Computed values

HSE06 ΔSCF on r2SCAN+rVV10 geometries run on clean MgO(100) surface, surface Mg atom (bonded to 5 O, and to N of the adsorbate; 0.2 Å above the adsorbate-free surface's top heavy atom; one of 3 alike) beside intact adsorbed Zr(NMe2)4, coverage 0.71 × 10¹⁴ cm⁻² (remark: its lab check passed, but had no case like this; its calibration, in a metal, may not carry over) finished: EB(Mg 2p3/2) (adsorbate-free surface E_vac = 0, calibrated to one experimental line) = 53.56 eV